Calculated properties

Lu2Pd2ZnGa (P-62m, #189) was studied in DFT (r2SCAN), where its V/N equals 18.6 Å3/atom.
Within DFT (r2SCAN), VFeH (P4/nmm, #129) is found to have a net magnetization of 0.00 μB per atom.
TlAsTeO6 (P-31c, #163) was studied in DFT (r2SCAN), where its calculated band gap equals 2.52 eV.
Within vdW-DF-cx, CsLiPtSe3 (P21/m, #11) is found to have a calculated smallest direct gap of 0.74 eV.
Li4NbS2Cl3 (P-6m2, #187) was studied in HSE06+D3, where its calculated band gap equals 1.70 eV.
Within DFT (r2SCAN), NbNiB (Pnma) is found to have a shear elastic modulus of 171 GPa and a modulus of elasticity of 424 GPa.
BaMg2F6 (Fm-3m, #225) was studied in DFT (r2SCAN), where its mass density equals 3.98 g cm⁻³, its formation energy ΔEcp relative to the most competing phases equals 33 meV per atom and its E_coh equals 5.12 eV per atom.
In3GaAl2O9 (Cm, #8) was studied in DFT (r2SCAN), where its enthalpy of formation equals -2.34 eV per atom.